Q: What does DFT (PBEsol) give for ZrO2 (Pbcn, orthorhombic) (remark: doubtful: it relaxed to a cell whose proportions differ from the given one's by over 8%)?
A: The mean electron mass is 0.76 electron masses.

Task: estimate the HSE06 hybrid DFT result for SbSe2 (C2/c, monoclinic) (remark: doubtful: the step to a band edge, which was taken from another method's bands, may not hold here).
Answer: calculated smallest direct gap 0.730 eV

Task: estimate the SevenNet-l3i5 (machine-learned potential) result for MgOsP2 (R3m, rhombohedral) (remark: without LO-TO splitting).
Answer: top optical phonon 479 cm⁻¹

Q: What does MACE-MPA-0 (machine-learned potential) give for HfCr3N4 (Pm-3m) (remark: not the ground state; without LO-TO splitting)?
A: The top optical phonon is 513 cm⁻¹.

Q: What does MACE-MPA-0+D3(BJ) (machine-learned potential) give for Cd2Zn3S3Se2 (R3m, rhombohedral) (-3% uniaxial deformation along [0001])?
A: The volume is 22.8 Å³ per atom.

Q: What does PET-OMat-S+D3(BJ) (machine-learned potential) give for ordered GaP0.25As0.75 (R3m, rhombohedral)?
A: The energy of formation is -0.31 eV per atom.

Task: estimate the PW91 result for a two-dimensional crystal of CPH6F.
Answer: hole mass (harmonic mean over directions) 3.221 m_e

Task: estimate the DFT (PBE) result for TiSiO4 (F-43m, cubic).
Answer: bulk modulus 111 GPa

Task: estimate the DFT (PBEsol) result for CsCl-type HgMn ([001] axis strained by +1%, remaining dimensions unchanged).
Answer: mean distance to the nearest neighbour 2.809 Å, shortest distance from Mn to its first shell of neighbours 2.809 Å and longest distance from Mn to its first shell of neighbours 2.809 Å

Q: What does DFT (PBE) give for ZrMoO4F2 (Pmmm, orthorhombic)?
A: The calculated band gap is 0.00 eV.

Q: What does HSE06@PBE give for a two-dimensional crystal of InS?
A: The electron affinity is 4.44 eV.

Task: estimate the AM05 result for ordered KCl0.5Br0.5 (R-3m, rhombohedral) (+0.5% (0001) biaxial strain).
Answer: volume 34.6 Å³ per atom

Task: estimate the DFT (PBE) result for SrGeO3 (R32) (at 15 GPa).
Answer: lowest optical phonon at the zone centre (negative if imaginary) -51.21 cm⁻¹

Q: What does HSE06@PBE give for Ga2Al4PAs5 (P3m1) (+2.4% shear strain between [0001] and [1-100])?
A: The calculated band gap is 1.79 eV.

Q: What does r2SCAN meta-GGA give for Ru2Cr4O11 (C2/m, monoclinic)?
A: The net moment is 0.59 μB per atom.

Task: estimate the DFT (PBE) result for pyrochlore Bi2Sn2O7 (Fd-3m) (-1% uniaxial strain along [001]).
Answer: density 8.241 g/cm³, mean distance to the nearest neighbour 2.155 Å, shortest distance from Bi to its first shell of neighbours 2.324 Å, longest distance from Bi to its first shell of neighbours 2.619 Å and mean transverse strain 0.292 %